DFT results

Within r2SCAN+rVV10, Ba2Mg3H10 (C2/m, #12) is found to have a density ρ of 3.16 g/cm3, an energy relative to the most stable decomposition products of -2 meV per atom and a cohesive energy E_c of 2.71 eV/atom.
Within Boltzmann equation in r2SCAN, Hf(CN2)2 (Pbcn) is found to have an off-diagonal share of the lattice thermal conductivity at 300 K from r2SCAN Boltzmann transport of 18.79 %, a lattice thermal conductivity anisotropy ratio κ_max/κ_min at 300 K (BTE, r2SCAN) of 1.96, a lowest directional κ_L at 300 K (r2SCAN, phonon BTE) of 1.41 W/(m·K), an average phonon linewidth-to-frequency ratio at 300 K from the Boltzmann transport equation with r2SCAN of 3.69 % and an average κ_L (r2SCAN, 300 K) of 1.9 W/(m·K).
Within Meep, on r2SCAN+rVV10, HfZr2O (C2/c, #15) is found to have a dense-line contrast of the mask of 94.0 % and a best focus (BF) difference between two pitches on the photomask of 8.2 nm.
Within HSE06, NbV3O8 (Amm2, #38) is found to have a computed electronic band gap of 1.97 eV.
Within r2SCAN+rVV10, YCuSb2 (P4/nmm, #129) is found to have a total magnetic moment per atom of 0.00 μ_B/atom.
Cs2Zn3F8 (Cmmm) was studied in r²SCAN, where its bulk modulus equals 79 GPa.
Ba3Ge2N2 (P21/m, #11) was studied in r2SCAN+rVV10, where its density ρ equals 5.43 g/cm3, its energy relative to the most stable decomposition products equals -25 meV per atom, its cohesive energy E_c equals 4.29 eV/atom and its total DOS at the Fermi energy equals 0.20 per eV per atom.
Within PBEsol, Zr3GaC4 (Pm-3m, #221) is found to have a logarithmic average phonon frequency ω_log of 17.5 meV, a London penetration depth λ_L in the clean limit of 52 nm, a ξ_0 (clean limit) of 167 nm, a spread of SC gap Δ(k) over the FS of 145 % and an electron–phonon coupling constant times mean square phonon energy of 564 meV².
Within r²SCAN, the (01-12) surface of NbW4 (R-3m) is found to have a surface energy σ of 3.63 J m-2.
Within r2SCAN+rVV10, LiZn3GaS5 (P1, #1) is found to have a density ρ of 3.69 g/cm3, an energy relative to the most stable decomposition products of 9 meV per atom and a cohesive energy E_c of 3.56 eV/atom.
Within r2SCAN+rVV10, Cu2ZnGeTe3S (Cm, #8) is found to have an atomic volume of 24.4 Å³/atom.
A15 Ta3Sb(310) surface was studied in r²SCAN, where its surface energy σ equals 2.21 J m-2.
Within r²SCAN, the (111) surface of MgZr3N (Pm-3m) is found to have a surface energy σ of 1.90 J m-2.
Within AMSET without the carriers' screening of phonons (r2SCAN's bands fitted to HSE06's, with spin-orbit coupling), AgMg2InSe4 (Cm, #8) is found to have a fraction of electron scattering due to polar phonons in the pure crystal at 600 K of 96 %, an AMSET n-type PF_best/PF_worst at 600 K and the optimal doping for the best axis of 1.6, an AMSET power factor at 600 K and optimal electron doping along the most favourable axis of 4.1 μW/(cm K²), an electrical conductivity at an electron concentration of 10¹⁹ cm⁻³ and 600 K (AMSET) of 102 S/cm and an AMSET carrier mobility at an n-type doping level of 10¹⁹ cm⁻³ and T = 600 K of 64 cm² V⁻¹ s⁻¹.
B (R-3m, #166) (temperature: 300) was studied in Boltzmann equation in PET-MAD, on a structure that the potential relaxed and DFT didn't, where its mean LTC at 300 K (phonon Boltzmann equation, machine-learned force field) equals 98.67 W/(m·K), its largest eigenvalue of the κ_l tensor at 300 K (MLIP + BTE) equals 112.58 W/(m·K), its Boltzmann-transport lattice thermal conductivity κ_l along the poorest-conducting direction at 300 K from a machine-learned force field equals 91.71 W/(m·K), its lattice thermal conductivity anisotropy ratio κ_max/κ_min at 300 K (BTE, machine-learned potential) equals 1.23, its average isotopically pure lattice thermal conductivity at 300 K (BTE, machine-learning potential) equals 111.95 W/(m·K) and its MLIP-BTE average phonon linewidth normalized by frequency at 300 K equals 0.25 %. In experiments on B (phase not stated), the thermal conductivity is 28.6 W/(m K) (polycrystal, 293 K).
CaBiTaO5 (Pbca, #61) was studied in r2SCANh, where its formation enthalpy equals -2.66 eV/atom.